Hg4Sn3PbS4 (P3m1)
functional: DFT (PBEsol)
modulus of rigidity (Hill average): 11.01 GPa
Young's modulus (Voigt–Reuss–Hill average): 29.28 GPa
c11: 46.33 GPa
c12: 14.76 GPa
c13: 24.64 GPa
c33: 36.72 GPa

BTaO4 (F-43m, No. 216)
functional: HSEsol
calculated lowest direct bandgap: 6.478 eV
modulus of rigidity (Hill average): 40.28 GPa
Young's modulus (Voigt–Reuss–Hill average): 110.9 GPa
Hill-averaged Poisson ratio: 0.376
aggregate compressional wave velocity VP: 7.173 km/s
transverse acoustic velocity vT in polycrystalline form: 3.196 km/s

KNaO (P4/nmm, No. 129)
functional: SevenNet-l3i5+D3(BJ) (machine-learned potential)
enthalpy of formation: -1.3 eV/atom

Ti2CuAl9 (P-3m1, No. 164)
functional: HSE06 hybrid DFT
DOS near EF (about ±0.4 eV): 0.326 states/eV per atom
modulus of rigidity (Hill average): 67.96 GPa
Young's modulus (Voigt–Reuss–Hill average): 168.5 GPa
c11: 221.3 GPa
c12: 63.23 GPa
c13: 52.41 GPa